Simulation summary

| Formula | Symmetry | Case | Functional | Remark | Defect formation enthalpy ΔH_f [eV] |
|---|---|---|---|---|---|
| CdHgS2 | I-42d | neutral interstitial Cu, 32-atom simulation cell, with respect to the elemental phases | vdW-DF2 | doubtful: it includes the strain energy of another functional's geometry | 1.56 |
| Hf2TiCu4Si4 | C2/m | neutral Ti-on-Cu antisite, 33-atom simulation cell, with respect to the elemental phases | PBEsol | - | 0.65 |